Computed values

r²SCAN+rVV10 with HSE06 band edges run on R-3c InF3(0001)/Cmc21 Si2N2O(010) finished: valence offset (film less substrate) = -3.45 eV, conduction offset (film less substrate) = -3.66 eV
r²SCAN+rVV10 with HSE06 band edges run on Pm-3m Sr3BiN(110)/P63mc AlN(11-20) finished: valence offset (film less substrate) = 3.86 eV, conduction offset (film less substrate) = -1.06 eV